DFT results

## conversion of surface-bound cyclo[C(CH(CH2)2)CHCC(CH3)(O)CHCH] to cyclo[C(CH(CH2)2)CCHC(CH3)(O)CCH] by O adatoms, with OH* as co-product, on Ru(10-15)
r2SCAN+rVV10//rev-vdW-DF2 results
remark: not checked against measurements
reaction energy E_rxn, non-interacting separate adsorbates: 0.42 eV

## the reaction SiC* → C* + Si* on Al/Ir-terminated IrAl(110)
rev-vdW-DF2 results
remark: not checked against measurements
reaction energy E_rxn, non-interacting separate adsorbates: -0.25 eV

## reaction Mo((CH3)3CN)(N(CH3)2)* → Mo((CH3)3CN)* + N(CH3)2* on Mo(111)
r2SCAN+rVV10//rev-vdW-DF2 results
remark: this method puts whole depositions too far uphill
reaction energy E_rxn, non-interacting separate adsorbates: 0.37 eV

## the reaction Rh(C2H4)(Cp)* → Rh(Cp)* + C2H4* on Rh(111)
optB88-vdW//rev-vdW-DF2 results
remark: this method puts whole depositions too far uphill
reaction energy E_rxn, non-interacting separate adsorbates: -0.18 eV